## alpha-quartz SiO2 (P3221), interstitial Au, charge 0, spin 1/2, about C1 symmetry, nucleus: O with 2 Si at 1.61 to 1.62 Å, 3.1 Å from the atom with the most spin
r2SCAN on HSE06 geometries results
remark: this charge is never the stable one; in a test radical the isotropic part was over 25% off the all-electron value
¹⁷O isotropic hyperfine coupling constant: -10.2 MHz
oxygen-17 anisotropic hyperfine constant b, defined by A∥ = a + 2b: -2.09 MHz